Calculated properties

SnInSeBr (Pmn21, No. 31) | r²SCAN with spin-orbit coupling | VBM spin splitting (r2SCAN) 5 meV | CBM spin splitting (r2SCAN) 7 meV | valley splitting energy at the top of the valence band with the r2SCAN meta-GGA 0.000 meV
La3Si2I2 (Immm, No. 71) | r²SCAN+rVV10 | volume per atom 32.2 Å^3/atom